Q: What does RPBE give for substitutional Zn (on Si) at the (131) twin interface in Strukturbericht C54 TiSi2 (1.37 solute atoms per nm², with a the shortest axis and c the longest) (remark: not checked against measurements)?
A: The minimum E_seg with respect to an equivalent bulk TiSi2 site (negative if bound) is -0.46 eV.